Q: What does DFT (r2SCAN) give for Ba4Cu2HgO8Zn [I4/mmm]?
A: The ρ is 6.209 g/cm3, the avg. NN distance rNN is 2.111 Å, the unit-cell parameter a is 5.493 Å, the c-axis length is 18.97 Å, the mean interatomic distance between mercury and its 2 nearest neighbouring atoms is 1.995 Å and the mean interatomic distance between zinc and its 2 nearest neighbouring atoms is 1.762 Å.

Q: What does r2SCAN+D3(BJ) give for NbPtSe4Sn2Te4 [P2/m]?
A: The ρ is 6.811 g/cm3, the avg. NN distance rNN is 2.643 Å, the unit-cell parameter a is 6.135 Å, the unit cell dimension b is 7.836 Å, the c-axis length is 6.862 Å and the interaxial angle β in the conventional cell is 92.57 deg.

Q: What does r2SCAN+D3(BJ) give for Hf3Te2Se4 [Pm]?
A: The ρ is 7.455 g/cm3, the avg. NN distance rNN is 2.708 Å, the unit-cell parameter a is 6.601 Å, the unit cell dimension b is 3.814 Å, the c-axis length is 19.66 Å and the interaxial angle β in the conventional cell is 95.12 deg.

Task: estimate the DFT (r2SCAN) result for C4GeSi2Sn [I-4].
Answer: ρ 5.125 g/cm3, avg. NN distance rNN 1.937 Å, unit-cell parameter a 4.587 Å, c-axis length 9.101 Å, mean interatomic distance between germanium and its 4 nearest neighbouring atoms 2.010 Å and mean interatomic distance between carbon and its 4 nearest neighbouring atoms 1.987 Å

Q: What does DFT-PBEsol give for CoCr12Nb4Ni3Ta4 [C2/m]?
A: The ρ is 10.28 g/cm3, the avg. NN distance rNN is 2.504 Å, the unit-cell parameter a is 9.863 Å, the unit cell dimension b is 9.413 Å, the c-axis length is 8.156 Å and the interaxial angle β in the conventional cell is 123.5 deg.

Task: estimate the DFT (r2SCAN) result for ordered AlTe0.25S0.75 [Pm-3m].
Answer: ρ 3.546 g/cm3, avg. NN distance rNN 2.688 Å, unit-cell parameter a 5.376 Å, mean interatomic distance between tellurium and its 6 nearest neighbouring atoms 2.688 Å and mean interatomic distance between sulfur and its 6 nearest neighbouring atoms 2.688 Å

Q: What does DFT (r2SCAN) give for Lu2O8PSb [P-42m]?
A: The ρ is 7.699 g/cm3, the avg. NN distance rNN is 1.814 Å, the unit-cell parameter a is 5.330 Å, the c-axis length is 4.788 Å and the mean interatomic distance between phosphorus and its 4 nearest neighbouring atoms is 1.568 Å.

Q: What does DFT-PBEsol give for As3B4P [P-43m]?
A: The ρ is 4.744 g/cm3, the avg. NN distance rNN is 2.013 Å, the unit-cell parameter a is 4.712 Å, the mean interatomic distance between phosphorus and its 4 nearest neighbouring atoms is 1.985 Å and the mean interatomic distance between arsenic and its 4 nearest neighbouring atoms is 2.060 Å.

Task: estimate the DFT (r2SCAN) result for AgCdPS4 [C2].
Answer: ρ 3.685 g/cm3, avg. NN distance rNN 2.190 Å and mean interatomic distance between cadmium and its 4 nearest neighbouring atoms 2.553 Å

Task: estimate the DFT (r2SCAN) result for Sr3Y2Pt4 [C2/m].
Answer: ρ 8.180 g/cm3, avg. NN distance rNN 2.910 Å, unit-cell parameter a 10.65 Å, unit cell dimension b 3.970 Å, c-axis length 12.14 Å and interaxial angle β in the conventional cell 105.1 deg

Task: estimate the hybrid DFT (HSE06) result for S2SeTe3Zn6 [P1].
Answer: ρ 5.145 g/cm3, avg. NN distance rNN 2.443 Å, unit-cell parameter a 7.121 Å, unit cell dimension b 7.137 Å, c-axis length 7.137 Å and mean interatomic distance between selenium and its 4 nearest neighbouring atoms 2.494 Å

Task: estimate the DFT (r2SCAN) result for Pt3Sc2Zn3Zr [Amm2].
Answer: ρ 10.28 g/cm3, avg. NN distance rNN 2.668 Å, unit-cell parameter a 3.547 Å, unit cell dimension b 12.35 Å, c-axis length 7.103 Å and mean interatomic distance between scandium and its 11 nearest neighbouring atoms 2.933 Å